DFT results

1. orthorhombic NiSi in Pnma, point defect Pt$_{\mathrm{Ni}}$: RPBE (remark: not checked against measurements) E$_f$ − E$_f$,min for Pt sites, Ni-rich limit bounded by zero native defect formation energy 0.00 eV, E$_f$ − E$_f$,min for Pt sites, Si-rich limit bounded by zero native defect formation energy 0.00 eV, E$_f$ − E$_f$,min for Pt sites at mid-range chemical potentials 0.00 eV